First-principles data

Q: What does rev-vdW-DF2 give for CO2(ads) → CO(ads) + O(ads) on Ru(0001) at an O precoverage of 5.9 nm⁻² (1.02 nm² cell) (remark: this method missed its lab check on clean surfaces' barriers; the barrier may be too high, as the path starts above the reactants' lowest state)?
A: The activation barrier relative to the adsorbed reactant is 0.80 eV, the activation energy of the reverse reaction from the separately adsorbed products is 1.57 eV and the E_TS − E(gas-phase reactant) is 0.48 eV.

Task: estimate the r2SCAN+rVV10 result for monoclinic (P21/c) HfO2 with Ge on 18.8% of the cation sites (stress-free, one quasi-random Hf26Ge6O64 cell) (remark: the monoclinic phase is strongly distorted).
Answer: average Born effective charge of Ge 4.23 e, average Born effective charge of Hf 5.11 e and average Born effective charge of O -2.47 e

Task: estimate the RPBE on r2SCAN+rVV10 geometries result for bare C54-TiSi2(001) (remark: the thin slab distorts; the surface is metastable, as it has a lower form).
Answer: work function 3.66 eV

Q: What does transition-state theory on r2SCAN+rVV10 give for HfCl4 adsorbed on a full inhibitor layer of methanesulfonic acid (bound by MeSO3H + NH2* → CH3SO3* + NH3; 3.4 per nm²) on amorphous Si3N4 with 4.3 NH2 and 4.3 NH per nm² (1.16 nm² cell) (remark: not checked against measurements; one patch of a glass that a learned potential made; the slab has a lower form; with estimated vibrations)?
A: The Arrhenius activation energy E_a,des for desorption of the intact molecule, T = 250 °C is 1.44 eV, the log10(A_des / s⁻¹) for molecular desorption at 250 °C is 17.7, the log10(k_des/s⁻¹) for molecular desorption at 150 °C is 0.6, the log10(k_des/s⁻¹) for molecular desorption at 250 °C is 3.9 and the log10(k_des/s⁻¹) for molecular desorption at 350 °C is 6.1.